| crystal | symmetry | case | method | remark | surface formation energy [J/m^2] | experiment |
|---|---|---|---|---|---|---|
| IrCo₂ | C2/c | (001) slab, 10.4 Å film | DFT-PBEsol | doubtful: it includes the strain energy of another functional's geometry | 2.59 | - |
| AgCuAl3 | P3m1 | (11-20) surface, 8.4 Å film | MACE-MPA-0 (machine-learned potential) | - | 0.82 | - |
| GaAlN₂ | R3m | (112̄0) slab, 9.5 Å film | rSCAN | doubtful: it includes the strain energy of another functional's geometry | 2.22 | - |
| SiC | P3m1 | (112̄0) slab, 4.6 Å film | DFT-PBEsol | - | 2.66 | SiC (phase not stated): mean surface energy 2.8 J/m² (ceramic) |
| GeSc₂SeTe₃ | Imm2 | (100) slab, 14.3 Å film | PW91 | doubtful: it includes the strain energy of another functional's geometry | 0.18 | - |
| WMo₃ | C2/m | (100) slab, 4.4 Å film | MACE-MPA-0 (machine-learned potential) | - | 2.68 | - |
| CdZn₂SSe₂ | P3m1 | (112̄0) slab, 8.1 Å film | SevenNet-l3i5 (machine-learned potential) | - | 0.34 | - |
| MgCdSe₂ | P3m1 | (112̄0) slab, 6.5 Å film | AM05 | doubtful: it includes the strain energy of another functional's geometry | 0.38 | - |
| Ti2VN3 | I4/mmm | (001) surface, 6.3 Å film | DFT-PBEsol | - | 1.22 | - |
| scheelite SrWO₄ | - | (001) slab, 8.9 Å film | WC | doubtful: it includes the strain energy of another functional's geometry | 0.54 | - |
| TaTi | Pm3̄m | (110) slab, 4.6 Å film | EAM (force field) | - | 1.60 | - |
| In2Ga2AlAs5 | Imm2 | (100) surface, 4.1 Å film | DFT-PBEsol | - | 0.53 | - |
| HfZr₂CN₂ | Imm2 | (010) slab, 6.9 Å film | DFT-PBEsol | - | 1.70 | - |
| AgCuI₂ | P3m1 | (112̄0) slab, 4.3 Å film | DFT-PBE | doubtful: it includes the strain energy of another functional's geometry | 0.08 | - |
| hexagonal Li₃P | - | (112̄0) slab, 8.5 Å film | PBE+D3 | doubtful: it includes the strain energy of another functional's geometry | 0.98 | - |
| α-PbO2-type SnO₂ | - | (100) slab, 9.6 Å film | rigid-ion Morse (force field) | - | 2.64 | - |
| TiSnO₄ | Cmmm | (100) slab, 10.0 Å film | SCAN | doubtful: it includes the strain energy of another functional's geometry | 1.37 | - |
| CdPbSSe | R3m | (112̄0) slab, 4.1 Å film | PET-OMAD-S (machine-learned potential) | - | 0.23 | - |
| Fe₃CoB₂ | Fmm2 | (110) slab, 7.2 Å film | DFT-r2SCAN | doubtful: it includes the strain energy of another functional's geometry | 2.63 | - |
| SnGe₄Se₂Te₃ | Cm | (010) slab, 8.2 Å film | DFT-PBE | doubtful: it includes the strain energy of another functional's geometry | 0.16 | - |
| LiIn | Pm-3m | (110) surface, 14.2 Å film | DFT (LDA) | doubtful: it includes the strain energy of another functional's geometry | 0.62 | - |
| Cu | Fm3̄m | (111) slab, 12.6 Å film | DFT-PBE | - | 1.30 | Cu (Fm-3m): mean surface energy 1.67 J/m² (near melting point) |
| AgPdMn₂As₂ | P4̄m2 | (001) slab, 19.5 Å film | PET-OMat-S (machine-learned potential) | not the ground state | 0.54 | - |
| Na₃BiO₄ | I4̄2m | (100) slab, 5.2 Å film | MACE-MPA-0 (machine-learned potential) | - | 0.64 | - |